First-principles data

Task: estimate the MACE-MPA-0+D3(BJ) (machine-learned potential) result for a neutral Ge vacancy in ZnGeN2 (R3m) (under -0.8% of biaxial strain in the (0001) plane (on the ordered crystal's own axes), 28-atom cell, from the pure elements).
Answer: defect formation energy 5.3 eV

Task: estimate the DFT (r2SCAN) result for a neutral magnesium monovacancy (9-fold site) in YAgMg (P31m, #157) (27-atom cell, from the pure elements).
Answer: defect formation energy 0.6 eV

Task: estimate the PET-MAD-S 1.6+D3(BJ) (machine-learned potential) result for a neutral As vacancy (next to 1 Al and 3 Ga) in Ga7AlP2As6 (R3) (32-atom cell, from the pure elements).
Answer: defect formation energy 2.6 eV

Q: What does DFT (PBE) give for neutral copper at an interstitial site in Nb2AsP (Imm2, #44) (36-atom cell, from the pure elements)?
A: The defect formation energy is 1.7 eV.